compound, symmetry, system, method, volume [Å³ per atom]
MgCd₂HgS₄, Pm, "ε_[001] = -2.4%, uniaxial", DFT-LDA, 23.8
Cd₆S₅Se, P31m, -, PET-OMat-S (machine-learned potential), 26.8